crystal; case; method; remark; quadrupole coupling C_Q of ¹⁷O [MHz]
low-density amorphous structure of InGaZnO4 at 4.75 grams per cubic centimetre; "O atom (bonded to 2 In and 1 Ga; 3.47 Å from the defect) at an O vacancy (charge +2; the missing O was bonded to 2 In and 1 Ga; nearest metals Ga at 1.7 Å, In at 2.5 Å, In at 2.7 Å, Zn at 3.1 Å and In at 3.4 Å)"; HSE06 on r2SCAN geometries; "such values missed their lab check; a learned potential made the glass"; 4.21